SrZrO$_3$ (strontium zirconium oxide) (space group Pnma), (001) face, 8.6 Å film | WC | CBM depth below vacuum: 2.26 eV